formula; space group; case; method; remark; result
silicon diselenide; Ibam; at 4 GPa; r2SCAN+D3(BJ); -; frequency of the lowest Γ-point optical mode (negative values denote imaginary frequencies) 83.68 cm-1
SbSe; P-3m1; -; r2SCAN+D3(BJ); -; frequency of the lowest Γ-point optical mode (negative values denote imaginary frequencies) 16.80 cm-1
BaPbI; R-3m; +1% uniaxial strain along [11-20]; r2SCAN+D3(BJ); -; frequency of the lowest Γ-point optical mode (negative values denote imaginary frequencies) 36.15 cm-1
Pd4Au; Immm; -; HSE06; -; frequency of the lowest Γ-point optical mode (negative values denote imaginary frequencies) 40.37 cm-1
Zr2GeN; P63/mmc; -; HSE06; -; frequency of the lowest Γ-point optical mode (negative values denote imaginary frequencies) 86.18 cm-1
TaMnCoAl; F-43m; at 4.5 GPa; r2SCAN; -; "frequency of the lowest Γ-point optical mode (negative values denote imaginary frequencies) 222.1 cm-1; orientation-averaged phonon thermal conductivity at 300 K 29.60 W/mK; mean phonon thermal conductivity κ_ph at 300 K, excluding phonon-isotope scattering 29.60 W/mK"
Cs2Bi2O5; P1; -0.75% uniaxial strain along [100]; r2SCAN; doubtful: this method may have relaxed the cell to another structure than the given one; "frequency of the lowest Γ-point optical mode (negative values denote imaginary frequencies) 47.14 cm-1; mean high-frequency relative permittivity 3.645"
YLuCuO2; I4mm; -; MACE-MPA-0 (machine-learned potential); -; frequency of the lowest Γ-point optical mode (negative values denote imaginary frequencies) 24.44 cm-1